Simulation summary

## single vanadium atom on the (110) face of tantalum
r2SCAN+rVV10 results
shortest interatomic distance to Ta at the top of the lowest hopping barrier: 2.54 Å
saddle-point height over the outermost atom of the clean surface, lowest-energy hopping path: 2.00 Å
Bader partial charge at the lowest-barrier hop's transition state: 0.15 e
unsigned Hirshfeld spin moment of the adatom in the transition state for the easiest hop: 2.83 μ_B